DFT results

Calculations on an O atom (bonded to 3 In and 1 Zn; 2.50 Å from the defect) at interstitial H (charge +1; as a hydroxyl; nearest metals Zn at 2.5 Å, In at 2.5 Å, Zn at 2.7 Å, In at 2.8 Å and Ga at 3.5 Å) in amorphous indium gallium zinc oxide with an atomic ratio of In:Ga:Zn = 3:1:2 with HSE06 on r2SCAN geometries (remark: such values missed their lab check; a learned potential made the glass; includes a lasting rearrangement of the glass) yield a ¹⁷O NMR quadrupolar coupling parameter C_Q of 2.13 MHz.
With r2SCAN+rVV10, we obtain for the reaction SiH3* + H* → SiH2* + H2(g) (elimination from an adsorbed fragment; the group's H leaves with the other site's H, and its Si atom bonds to that site) at an atom of a step's edge and the lower terrace's nearest (C-SiH3 and Si-H) on H-covered 4H-SiC(0001) with bilayer steps, apart from the reacting sites (lateral cell area of 2.62 nm²) a bond distance of the new Si-Si bond in the product state of 2.50 Å.
With DFT-HSE06, we obtain for the point defect Cuᵢ in monoclinic HfO₂ (space group P2₁/c) (net spin moment: 0 μB for charge +1, 1 μB for charge 0) (remark: one charge is never the lowest (negative U)) a charge-state transition level (0/+) referenced to the VBM of 5.01 eV and a charge-state transition level (0/+) under the CBM of 0.71 eV.
With RPBE-D3//r2SCAN+rVV10, we obtain for CF₂ adsorbed on monolayer MoS₂ (freestanding) (molecular adsorbate, areal density 0.72 nm⁻²) (remark: not checked against measurements) an adsorption energy, negative when adsorption is favourable of -0.13 eV.
Calculations on the gas-phase dissociative ionization e⁻ + SnFBr → SnF + Br⁺ + 2 e⁻ with PBE0-D3(BJ)//ωB97X-D3(BJ) (remark: not checked against measurements) yield a thermochemical threshold at 0 K of 15.25 eV.
With PBE0-D3(BJ), we obtain for the gas-phase reaction SiMeCl3 → SiMeCl2 + Cl a ΔH_diss(298 K) of the bond of 456.6 kJ/mol and an entropy change of the reaction at 298 K and 1 bar of 150 J/(mol K).
Calculations on the electron-impact fragmentation of Mo(C₂H₄)(CO)₅ gas into the anion Mo(C₂H₄)(CO)₄⁻ and the cation CO⁺ with r2SCAN-D4//ωB97X-D3(BJ) (remark: not checked against measurements) yield a thermochemical threshold at 0 K of 13.63 eV.
Calculations on PH₃ on the clean bixbyite In₂O₃(111) surface (molecular adsorbate, areal density 0.56 nm⁻²) with r2SCAN+rVV10 (remark: electrons probably enter the slab's conduction band, so it's sensitive to the cell and method; a lower structure may have been missed; a bond of the surface opens) yield a change in nonlocal dispersion energy on adsorption of -0.23 eV, a zero-point energy change upon adsorption (ΔZPE) of 0.19 eV and a harmonic wavenumber of the highest-frequency adsorbate mode of 2540 cm⁻¹.
With TASK, we obtain for V_N near the interfaces of Si₃N₄ on polar-terminated GaN (interface 2: N-polar GaN(0001̄) against Si₃N₄, site 6.0 Å into GaN with 4 Ga neighbours) (remark: one site in one model; the same calculation in HSE06 missed its lab check) a +1/0 CTL relative to the GaN VBM of 2.66 eV and a 0/-1 CTL relative to the GaN VBM of 2.74 eV.
With DFT-PBEsol, we obtain for the band of the rock of CH3 bonded to N (the 3rd highest in wavenumber of 4 such; one mode per cell) at the reacting site after the step O-H* + O-Hf(C5H5)(NMe2)2* → (O)2Hf(C5H5)(NMe2)* + HNMe2 (earlier: HfCp(NMe2)3 binds at O-H and loses NMe2 as HNMe2) on amorphous SiO2 with 4.1 OH per nm² (1.5 nm² cell) (remark: such values missed their lab check in r2SCAN+rVV10; one small patch, and a learned potential made the glass; the product may have lower forms) a harmonic normal-mode frequency of 1060 cm⁻¹.
Calculations on the reaction Si-O + H2 → Si-H + H-O of one molecule with one Si-O bond in amorphous organosilicate dielectric (SiCOH) averaging 0.33 methyl groups per silicon atom (simulated as Si₃₀C₁₀O₅₅H₃₀) (attack at the Si of one SiO4 unit, 1.61 Å bond taken as typical, leaving O shared by 2 Si with a bridging angle of 132°) with rev-vdW-DF2 on r2SCAN+rVV10 geometries (remark: not checked against measurements; the glass is a bond-switching model) yield an encounter complex energy relative to the infinitely separated molecule and glass of -0.10 eV.
Calculations on the (C_Si + Oᵢ) complex in β-Si₃N₄ (charge -1, spin 1/2, about C1 symmetry, nucleus: N with 3 Si at 1.73 to 1.75 Å, 2.75 Å from the atom with the most spin) with r2SCAN on HSE06 geometries (remark: this charge is never the stable one) yield a ¹⁴N quadrupole coupling constant e²qQ/h of -2.23 MHz and an integrated spin magnetization in the atom's Voronoi volume of 0.029 electrons.
Calculations on amorphous Ti₄₇N₃₃O₂₀ with one Ti atom replaced by W (averaged over the different sites) with RPBE on r2SCAN geometries (remark: not checked against measurements; a learned potential made the glass; the electronic state varies in some hops; sites were chosen for an easy hop of the host's atom) yield an Em (hop into adjacent Ti vacancy) of 1.57 eV and an excess activation energy of vacancy-mediated hopping over Ti's own (hop barrier difference less vacancy binding) of 0.90 eV.
With r2SCAN on HSE06 geometries, we obtain for the point defect Sb_Zn in ZnO (charge +2, spin 1/2, about C3v symmetry, nucleus: O with 4 Zn at 1.97 to 2.05 Å, 3.11 Å from the atom with the most spin) (remark: this charge is never the stable one) a quadrupolar coupling constant χ of oxygen-17 of 0.38 MHz and an integrated spin magnetization in the atom's Voronoi volume of 0.018 electrons.
With LDA on r2SCAN+rVV10 geometries, we obtain for a freestanding Hf₀.₅Zr₀.₅O₂ membrane with (001) faces and 6 cation layers, derived from the polar oIII polymorph (Pca2_1) (polar axis c, Hf and Zr in alternate planes, 1×2 cell, with 2 × (OH⁻ added on the positive face and H⁺ added on the negative face), doped with 1 Si for Hf per 53 Å² cell, dopants in the outermost cation layer at the polarization's negative face) (remark: not checked against measurements; includes a lasting rearrangement of the host) a silicon doping energy ΔE for film + SiO2 (α-cristobalite) → doped film + HfO₂ (monoclinic) of -0.733 eV per Si.
With harmonic transition-state theory on optB88-vdW//rev-vdW-DF2, we obtain for the decomposition of surface-bound CH₂CH(CH₂)O to surface-bound CH₂CH(CH)O and hydrogen adatom on Ir(211) (remark: the same calculation in rev-vdW-DF2 missed its lab check on barriers) a log10 of the forward rate coefficient in s⁻¹ at 200 °C of 3.8, a log10 of the forward rate coefficient in s⁻¹ at 300 °C of 5.4, a log10 of the forward rate coefficient in s⁻¹ at 400 °C of 6.5 and a log10(k_rev/s⁻¹) at 300 °C, per site at unit coverages of 2.7.